First-principles data

Crystal, Space group, System, experiment, Method, Remark, Result
ScInAl₂O₆ (scandium indium aluminum oxide), No. 164, -, -, DFT (r2SCAN), -, hole mass (harmonic mean over directions) 1.589 m_e
C₁₂H₃₆Cl₁₂O₆S₆Tc₃, No. 2, -, -, vdW-DF-cx, doubtful, hole mass (harmonic mean over directions) 7.135 m_e
C8H4Cr2S8P2, Cmce, -, -, DFT (r2SCAN), -, hole mass (harmonic mean over directions) 1.313 m_e
TlHBr₂, No. 140, -, -, DFT (r2SCAN), -, hole mass (harmonic mean over directions) 0.600 m_e
SnGeO3, P21/m, -, -, optB88-vdW, -, hole mass (harmonic mean over directions) 1.418 m_e
C₁₂H₁₂N₂Te₂, No. 2, +3% uniaxial strain along [001], -, r2SCAN+rVV10, -, "hole mass (harmonic mean over directions) 1.360 m_e; energy relative to the unstrained cell 0.280 meV/atom; uniaxial stress, positive in tension 0.285 GPa"
8H-SiC, P63mc, -2.4% biaxial strain in the (11-20) plane, unstrained SiC (phase not stated): hole mass 1 m_e, mBJ, -, hole mass (harmonic mean over directions) 0.592 m_e
NaTlO, Pmmn, -, -, vdW-DF-C09, -, hole mass (harmonic mean over directions) 0.696 m_e
Cu₂MnHfS₄ (copper manganese hafnium sulfide), No. 121, -1% biaxial strain in the (010) plane, -, r2SCAN+rVV10, -, hole mass (harmonic mean over directions) 1.417 m_e; largest spin moment on one atom 4.321 μB
AlPO₄ (aluminium orthophosphate), No. 180, -, -, TASK, doubtful, hole mass (harmonic mean over directions) 3.679 m_e
Sr₂LaInTe₄ (strontium lanthanum indium telluride), No. 10, -, -, mBEEF, -, hole mass (harmonic mean over directions) 0.449 m_e
Ag₂CO₃ (disilver carbonate), No. 11, -, -, DFT-PBEsol, doubtful, hole mass (harmonic mean over directions) 1.064 m_e
C₂H₇N₃O₂, No. 2, -, -, rev-vdW-DF2, doubtful, hole mass (harmonic mean over directions) 3.650 m_e
C2N2O6S2, C2/c, at 6 GPa, -, optB88-vdW, doubtful, hole mass (harmonic mean over directions) 4.313 m_e
Ba₅SrTi₄O₁₄ (barium strontium titanium oxide), No. 38, -, -, DFT-PBEsol, doubtful, hole mass (harmonic mean over directions) 1.355 m_e
Ca₃SiN₃, No. 148, -, -, DFT-PBEsol, -, hole mass (harmonic mean over directions) 1.040 m_e